DFT results

Sn3Ca4As5 (Cm, #8) by DFT-r2SCAN → mean interatomic distance between tin and its 12 nearest neighbouring atoms 3.356 angstrom, mean interatomic distance between arsenic and its 12 nearest neighbouring atoms 3.350 angstrom
Sn2InCu3Au3Pd3 (P-1, #2) by DFT-PBEsol → mean interatomic distance between tin and its 12 nearest neighbouring atoms 2.821 angstrom